First-principles data

Compound & Space group & Theory & Remark & Top optical phonon [cm-1] \\
\hline
Sn$_{2}$ZnCa$_{4}$ & R$\bar{3}$m, #166 & PET-OMat-S (machine-learned potential) & without LO-TO splitting & 170 \\
Cs2Na2HfSe4 & C222 & PET-OMat-S (machine-learned potential) & without LO-TO splitting & 244 \\
Ni12AlSi3 & P4/mmm & MACE-MPA-0 (machine-learned potential) & without LO-TO splitting & 310 \\
Li2CuTaS4 & Pc & PET-MAD-S 1.6 (machine-learned potential) & without LO-TO splitting & 425 \\